Q: What does SevenNet-0 (machine-learned potential) give for Zr2Ta3Nb3O12 in #1?
A: The bulk modulus B0 is 115 GPa.

Q: What does PET-OMat-S (machine-learned potential) give for Nb3Co2Mg3 in P-62m?
A: The bulk modulus B0 is 120 GPa.

Q: What does PET-OMat-S (machine-learned potential) give for Nb4GePN2 in #187?
A: The bulk modulus B0 is 197 GPa.

Task: estimate the DFT-PBEsol result for Y3Ag4InO8 in #166.
Answer: bulk modulus B0 117 GPa

Task: estimate the MACE-MPA-0 (machine-learned potential) result for MgGa2Se4 in #227.
Answer: bulk modulus B0 62 GPa

Q: What does PET-OMat-S (machine-learned potential) give for Mg4ZnSe2Te3 in #160?
A: The bulk modulus B0 is 38 GPa.

Task: estimate the PET-OMat-S (machine-learned potential) result for MgPb2SnSe4 in #12.
Answer: bulk modulus B0 49 GPa

Q: What does DFT-PBEsol give for Sc2AgSn in #225?
A: The bulk modulus B0 is 86 GPa.

Q: What does DFT-PBEsol give for PtCuGa4 in #123?
A: The bulk modulus B0 is 109 GPa.

Q: What does PET-OMAD-S (machine-learned potential) give for Cs2Li2MgZnS4 in C222?
A: The bulk modulus B0 is 26 GPa.

Q: What does DFT-PBEsol give for WCoIrRh in I-4m2?
A: The bulk modulus B0 is 316 GPa.

Task: estimate the MACE-MPA-0 (machine-learned potential) result for Y5Si2O12 in #12.
Answer: bulk modulus B0 152 GPa

Q: What does rVV10 give for As4Se5 in #11?
A: The bulk modulus B0 is 19 GPa.

Task: estimate the PET-OMat-S (machine-learned potential) result for NaRhSe2 in #164.
Answer: bulk modulus B0 56 GPa

Q: What does PET-OMAD-S (machine-learned potential) give for half-Heusler MgCuSb?
A: The bulk modulus B0 is 68 GPa.

Task: estimate the DFT-PBEsol result for NbHfCN in I-4m2.
Answer: bulk modulus B0 285 GPa

Q: What does EAM (force field) give for Co5Pt in #65?
A: The bulk modulus B0 is 182 GPa.

Task: estimate the PET-OMAD-S (machine-learned potential) result for LiCdAs in #186.
Answer: bulk modulus B0 48 GPa

Q: What does MACE-MPA-0 (machine-learned potential) give for V2Ir3Ga in P4/mmm?
A: The bulk modulus B0 is 249 GPa.

Task: estimate the DFT-PBEsol result for GaAlB2P4 in #38.
Answer: bulk modulus B0 116 GPa

Q: What does DFT-PBEsol give for MgSb2 in #71?
A: The bulk modulus B0 is 56 GPa.

Q: What does PET-MAD-S 1.6 (machine-learned potential) give for InGa2AlSb4 in #160?
A: The bulk modulus B0 is 47 GPa.

Task: estimate the PET-OMAD-S (machine-learned potential) result for Al4PAs2Sb in #25.
Answer: bulk modulus B0 66 GPa

Task: estimate the DFT-PBEsol result for Ru3CuAl2 in #156.
Answer: bulk modulus B0 194 GPa

Q: What does DFT-PBEsol give for YTlPbI6 in #149?
A: The bulk modulus B0 is 14 GPa.

Task: estimate the PET-MAD-S 1.6+D3(BJ) (machine-learned potential) result for ordered CaTe0.25Se0.75 in #166.
Answer: bulk modulus B0 49 GPa

Q: What does PET-OMAD-S (machine-learned potential) give for Al3P2Sb in #44?
A: The bulk modulus B0 is 70 GPa.

Q: What does SevenNet-0 (machine-learned potential) give for Cr3N2 in #166?
A: The bulk modulus B0 is 453 GPa.

Q: What does MACE-MPA-0 (machine-learned potential) give for V4GaGe in P4/mmm?
A: The bulk modulus B0 is 176 GPa.

Q: What does DFT-PBEsol give for CsKSn2O3 in C2?
A: The bulk modulus B0 is 22 GPa.

Q: What does PET-OMat-S (machine-learned potential) give for WAgPtNi in I-4m2?
A: The bulk modulus B0 is 216 GPa.

Task: estimate the MACE-MPA-0 (machine-learned potential) result for Ti4B2PSe in #187.
Answer: bulk modulus B0 141 GPa